Calculated properties

When O in an interstitial site of the Σ3 (111)[1-10] symmetrical tilt boundary in CsCl-structured NiAl (one solute atom per 0.57 nm²) is calculated with RPBE (remark: not checked against measurements), the energy of the solute at its most stable segregation site minus that at an interstitial site in bulk NiAl is -1.21 eV.